Calculated properties

Q: What does r2SCAN give for CaIrGa [No. 62]?
A: The formation energy per atom is -0.67 eV per atom.

Task: estimate the r2SCAN+rVV10 result for Pb$_5$SnS$_6$ [No. 12].
Answer: formation energy per atom -0.63 eV per atom

Task: estimate the r2SCAN result for AgI$_3$O$_8$ [No. 30].
Answer: formation energy per atom -0.27 eV per atom

Task: estimate the r2SCAN result for SrCaZn [No. 129].
Answer: formation energy per atom -0.14 eV per atom

Task: estimate the r2SCAN result for Lu5Rh3 [P63/mcm].
Answer: formation energy per atom -0.79 eV per atom

Q: What does r2SCAN+U give for TlMn(CO3)2 [P-1]?
A: The formation energy per atom is -1.58 eV per atom.

Q: What does r2SCAN give for Au$_2$ZnGa$_2$ [No. 194]?
A: The formation energy per atom is -0.19 eV per atom.

Q: What does r2SCAN give for Ca$_3$PtSn$_5$ [No. 189]?
A: The formation energy per atom is -0.65 eV per atom.

Task: estimate the r2SCAN result for Ag8In2Sn [C2/m].
Answer: formation energy per atom -0.01 eV per atom

Q: What does r2SCAN+rVV10 give for C$_{14}$H$_{18}$Cl$_4$MoN$_2$ [No. 12]?
A: The formation energy per atom is -0.25 eV per atom.

Q: What does r2SCAN give for Ca$_3$Pt$_2$P$_3$ [No. 63]?
A: The formation energy per atom is -1.24 eV per atom.

Task: estimate the r2SCAN+rVV10 result for MgSb$_2$Se$_4$ [No. 36].
Answer: formation energy per atom -0.63 eV per atom

Task: estimate the r2SCAN result for LaRhGa11 [C2/m].
Answer: formation energy per atom -0.24 eV per atom

Task: estimate the r2SCAN+rVV10 result for C$_{14}$H$_7$Cl$_2$FN$_2$O$_3$ [No. 2].
Answer: formation energy per atom -0.22 eV per atom

Task: estimate the r2SCAN result for Sc$_2$AuGa$_3$ [No. 156].
Answer: formation energy per atom -0.73 eV per atom

Task: estimate the r2SCAN result for Au$_7$As [No. 225].
Answer: formation energy per atom 0.12 eV per atom